Computed values

2H-aluminum nitride, Al-vacancy-assisted migration of Al-site Fe, path: the lowest for long-range travel within one plane, charge -3
functional: DFT (r2SCAN)
remark: not checked against measurements
migration barrier: 2.27 eV

cubic boron arsenide, H diffusing interstitially, path: the lowest for long-range travel, charge -1
functional: hybrid DFT (HSE06)
remark: not checked against measurements
migration barrier: 1.08 eV
ΔV_m (> 0 if the migration barrier rises under compression): 0.5 Å^3
strain derivative of the migration barrier for biaxial strain in the (001) plane (tensile positive), minimum over orientations: -52 meV/%
strain derivative of the migration barrier for biaxial strain in the (001) plane (tensile positive), maximum over orientations: 81 meV/%
smallest signed change in migration barrier per unit tensile strain over all orientations, uniaxial stress along [110]: -121 meV/%
maximum strain derivative of the migration barrier over orientations, uniaxial stress along [110] (tensile strain positive): 71 meV/%

α-quartz silica, Hf diffusing interstitially, path: the lowest for long-range travel along one line, charge +4
functional: DFT (PBEsol)
remark: depends on the cell's size; not checked against measurements
migration barrier: 1.04 eV

diffusion of the interstitial Cu along the Σ13 (510)[001] symmetric tilt grain boundary in rock-salt TiN
functional: DFT (PBEsol)
remark: not checked against measurements; a path might leave an antisite behind; may depend on the cell's width
migration energy along [1-50]: 6.49 eV
lowest activation energy for migration along the boundary minus that in the bulk: -0.69 eV
migration barrier in the easiest direction minus the bulk's, plus the segregation energy: -8.09 eV

Ti2CN (I41/amd, #141), Si diffusion by exchange with a vacancy, atomically ordered alloy, impurity substituting for titanium and paired with a vacant titanium site
functional: optB86b-vdW on r2SCAN geometries
remark: not checked against measurements; activation energies built on it missed their lab check
migration energy along [100]: 4.06 eV
upper bound on the 3D migration barrier: 4.09 eV
E_saddle,max (solute hops) − E_min (solute–vacancy pair): 1.59 eV

molybdenum monocarbide (MoC) (P-6m2, #187), Al diffusion by exchange with a vacancy, occupying the Mo lattice site, associated with a missing Mo atom
functional: optB86b-vdW on r2SCAN geometries
remark: not checked against measurements; activation energies built on it missed their lab check
migration energy in the (001) plane: 2.68 eV
upper bound on the 3D migration barrier: 3.43 eV
E_saddle,max (solute hops) − E_min (solute–vacancy pair): 0.99 eV

carbon (C) (Fd-3m, #227), F diffusing interstitially, path: the lowest for long-range travel, charge +1
functional: hybrid DFT (HSE06)
remark: a change of spin could lower the barrier
migration barrier: 3.78 eV

B1 magnesium oxide, Na diffusing interstitially, path: the lowest for long-range travel, charge +1
functional: hybrid DFT (HSE06)
remark: not checked against measurements
migration barrier: 0.31 eV

the Al vacancy on Al/Ti-terminated D022 Al3Ti(112), ideal cut
functional: RPBE
remark: the same calculation in r2SCAN missed its lab check on pure metals' adatoms; its lowest form is Ti vacancy plus Ti on Al's site; uses lower magnetic states in which it wasn't relaxed; this ideal face wouldn't be stable in equilibrium
migration energy along [11-1]: 1.51 eV
diffusion activation energy parallel to [11-1], including the defect formation energy, for the stoichiometric crystal at 300 °C: 2.64 eV
E_TS − E(lowest metastable state) on the migration path along [11-1]: 1.17 eV
energy barrier to migration at right angles to [11-1]: 0.90 eV
ΔE_f + ΔE_m for diffusive transport perpendicular to [11-1], stoichiometric crystal at 300 °C: 2.03 eV
barrier height for diffusion across [11-1] (lowest metastable state on the path taken as zero): 0.56 eV

the Zr vacancy on Al/Zr-terminated L12 Zr3Al(110), ideal cut, lowest-energy termination
functional: DFT (PBEsol)
remark: the same calculation in r2SCAN missed its lab check on pure metals' adatoms; its lowest form is Al vacancy plus Al on Zr's site; this ideal face wouldn't be stable in equilibrium
migration energy along [001]: 1.65 eV
diffusion activation energy parallel to [001], including the defect formation energy, for the stoichiometric crystal at 300 °C: 1.97 eV
E_TS − E(lowest metastable state) on the migration path along [001]: 1.34 eV
energy barrier to migration at right angles to [001]: 2.15 eV
ΔE_f + ΔE_m for diffusive transport perpendicular to [001], stoichiometric crystal at 300 °C: 2.47 eV
barrier height for diffusion across [001] (lowest metastable state on the path taken as zero): 1.84 eV

W2C (P-31m), Ni migration by the vacancy mechanism, on W's site, paired with a vacancy of W
functional: optB86b-vdW on r2SCAN geometries
remark: not checked against measurements; activation energies built on it missed their lab check
migration energy in the (001) plane: 2.68 eV
upper bound on the 3D migration barrier: 2.70 eV
E_saddle,max (solute hops) − E_min (solute–vacancy pair): 1.24 eV

boron nitride (BN) (F-43m, #216), H diffusing interstitially, path: the lowest for long-range travel, charge -1
functional: hybrid DFT (HSE06)
remark: not checked against measurements
migration barrier: 1.42 eV
ΔV_m (> 0 if the migration barrier rises under compression): 2.0 Å^3
strain derivative of the migration barrier for biaxial strain in the (001) plane (tensile positive), minimum over orientations: -115 meV/%
strain derivative of the migration barrier for biaxial strain in the (001) plane (tensile positive), maximum over orientations: -4 meV/%
smallest signed change in migration barrier per unit tensile strain over all orientations, uniaxial stress along [110]: -209 meV/%
maximum strain derivative of the migration barrier over orientations, uniaxial stress along [110] (tensile strain positive): 93 meV/%

Al adatom on Al/Nb-terminated D022 Al3Nb(112), ideal bulk-truncated surface
functional: RPBE
remark: the same calculation in r2SCAN missed its lab check on pure metals' adatoms; uses lower magnetic states in which it wasn't relaxed
migration energy along [11-1]: 0.17 eV
diffusion activation energy parallel to [11-1], including the defect formation energy, for the stoichiometric crystal at 300 °C: 0.93 eV
energy barrier to migration at right angles to [11-1]: 0.28 eV
ΔE_f + ΔE_m for diffusive transport perpendicular to [11-1], stoichiometric crystal at 300 °C: 1.04 eV

the Zr vacancy on Al/Zr-terminated CrB-type ZrAl(111), ideal cut, lowest-energy termination
functional: DFT (PBEsol)
remark: the same calculation in r2SCAN missed its lab check on pure metals' adatoms; its lowest form is Al vacancy plus Al on Zr's site; a lower path may exist
energy barrier to migration at right angles to [10-1]: 1.92 eV
ΔE_f + ΔE_m for diffusive transport perpendicular to [10-1], stoichiometric crystal at 300 °C: 2.69 eV
barrier height for diffusion across [10-1] (lowest metastable state on the path taken as zero): 1.59 eV

Rh2Si (Pnma), Rh vacancy
functional: DFT (r2SCAN)
remark: this method missed its lab check on diffusion in compounds
energy barrier for migration in the a direction, E_m: 1.55 eV
Q_a (E_f + E_m), stoichiometric crystal at 300 °C: 2.96 eV
b-axis migration barrier: 0.93 eV
activation energy for diffusion along b (formation + migration), stoichiometric crystal at 300 °C: 2.34 eV
migration barrier along c: 1.55 eV
E_a of diffusion along [001], formation energy included, stoichiometric material at 300 °C: 2.96 eV

rhodium aluminide (RhAl) (Pm-3m, #221), Al_Rh–V_Rh defect complex
functional: DFT (r2SCAN)
remark: this method missed its lab check on diffusion in compounds
migration barrier: 3.67 eV
diffusion activation energy Q, E_f + E_m, stoichiometric composition at 300 °C: 7.39 eV

diffusion of the interstitial O in bulk C11b WSi2
functional: DFT (r2SCAN)
remark: not checked against measurements
migration energy: 0.95 eV

diffusion of the Si vacancy in bulk B20 CoSi
functional: rev-vdW-DF2
remark: the same calculation in r2SCAN missed its lab check; not relaxed in its magnetic state
migration energy: 0.88 eV

diffusion of the pair of substitutional Ge and a vacancy on Si sites along the Σ5 (001) twist grain boundary in diamond-cubic Si, charge 0
functional: DD-PBE0
remark: not checked against measurements; a lower path may exist
migration energy along [-130]: 2.31 eV

Cu vacancy on Al-terminated D513 Cu2Al3(0001), most stable of the surface-atom displacements tried in the original surface cell
functional: DFT (r2SCAN)
remark: this method missed its lab check on pure metals' adatoms; its lowest form is Al vacancy plus Al on Cu's site; a lower path may exist; this form of the face wouldn't be stable in equilibrium
migration barrier: 1.61 eV
sum of formation and migration energies for diffusion, stoichiometric composition at 300 °C: 2.25 eV
saddle-point energy relative to the unreconstructed defect: 1.33 eV

titanium diboride (TiB2) (P6/mmm, #191), Cu diffusing interstitially
functional: optB86b-vdW on r2SCAN geometries
remark: not checked against measurements
migration energy in the (001) plane: 0.96 eV
migration barrier in all three dimensions: 1.70 eV
E_int − E_min, with E_int for the true interstitial and E_min for the lowest-energy form, on a host site: 0.55 eV
activation energy for migration as a true interstitial, with no stop on a host atom's site: 0.41 eV

the Sc vacancy on Sc-terminated C15 Al2Sc(100), ideal cut, lowest-energy termination
functional: DFT (PBEsol)
remark: the same calculation in r2SCAN missed its lab check on pure metals' adatoms; uses lower magnetic states in which it wasn't relaxed; this ideal face wouldn't be stable in equilibrium
hopping barrier in the faster of two perpendicular in-plane directions: 2.04 eV
activation energy for migration along the slower of two orthogonal surface axes: 3.05 eV

CuAu-I ordered GaInAs2, As-vacancy-assisted migration of As-site N, an ordered alloy, path: the lowest for long-range travel along one line, charge +1
functional: DFT (PBEsol)
remark: not checked against measurements
migration barrier: 2.24 eV

cubic zirconium nitride, N-vacancy-assisted migration of N-site P, path: the lowest for long-range travel
functional: DFT (r2SCAN)
remark: not checked against measurements
migration barrier: 3.86 eV
ΔV_m (> 0 if the migration barrier rises under compression): 3.8 Å^3
strain derivative of the migration barrier for biaxial strain in the (001) plane (tensile positive), minimum over orientations: -369 meV/%
strain derivative of the migration barrier for biaxial strain in the (001) plane (tensile positive), maximum over orientations: 39 meV/%
smallest signed change in migration barrier per unit tensile strain over all orientations, uniaxial stress along [100]: -152 meV/%
maximum strain derivative of the migration barrier over orientations, uniaxial stress along [100] (tensile strain positive): 184 meV/%

diamond-cubic germanium (Fd-3m, #227), Mn diffusing interstitially, path: the lowest for long-range travel, charge +2
functional: DFT (PBEsol)
migration barrier: 0.44 eV

Ta vacancy defect on the CuAl2-type Ta2Si(110) surface terminated by both Si and Ta atoms, unreconstructed surface, lowest-energy termination
functional: DFT (PBEsol)
remark: the same calculation in r2SCAN missed its lab check on pure metals' adatoms; this ideal face wouldn't be stable in equilibrium
migration energy along [001]: 3.12 eV
diffusion activation energy parallel to [001], including the defect formation energy, for the stoichiometric crystal at 300 °C: 3.30 eV

the Al adatom on Al/Y-terminated D019 Al3Y(10-10), ideal cut, lowest-energy termination
functional: RPBE
remark: the same calculation in r2SCAN missed its lab check on pure metals' adatoms
migration energy along [001]: 1.16 eV
diffusion activation energy parallel to [001], including the defect formation energy, for the stoichiometric crystal at 300 °C: 1.39 eV
energy barrier to migration at right angles to [001]: 2.17 eV
ΔE_f + ΔE_m for diffusive transport perpendicular to [001], stoichiometric crystal at 300 °C: 2.39 eV

iridium (Ir) (Fm-3m, #225), Li diffusion by exchange with a vacancy, occupying the Ir lattice site, associated with a missing Ir atom
functional: PBEsol on r2SCAN geometries
remark: not checked against measurements
migration barrier in all three dimensions: 2.48 eV
E_saddle,max (solute hops) − E_min (solute–vacancy pair): 0.72 eV
vacancy–solute binding energy, positive for attraction: -0.12 eV

NiSi (Pnma), Ni-Si divacancy
functional: DFT (r2SCAN)
remark: this method missed its lab check on diffusion in compounds
energy barrier for migration in the a direction, E_m: 0.96 eV
Q_a (E_f + E_m), stoichiometric crystal at 300 °C: 3.34 eV
b-axis migration barrier: 0.91 eV
activation energy for diffusion along b (formation + migration), stoichiometric crystal at 300 °C: 3.29 eV

bixbyite yttrium oxide, As diffusing interstitially, path: the lowest for long-range travel, charge -1
functional: DFT (PBEsol)
remark: not checked against measurements
migration barrier: 1.09 eV

3C-SiC (F-43m), Pd migration by the interstitial mechanism, path: the lowest for long-range travel, charge 0
functional: hybrid DFT (HSE06)
remark: not checked against measurements
migration barrier: 1.92 eV

diplatinum silicide (Pt2Si) (I4/mmm, #139), Si_Pt–V_Pt defect complex
functional: DFT (PBEsol)
remark: the same calculation in r2SCAN missed its lab check on diffusion in compounds; a lower path may exist
E_m in the basal plane: 0.89 eV
sum of defect formation energy and basal-plane migration barrier, stoichiometric crystal at 300 °C: 4.53 eV
migration barrier along c: 1.20 eV
E_a of diffusion along [001], formation energy included, stoichiometric material at 300 °C: 4.85 eV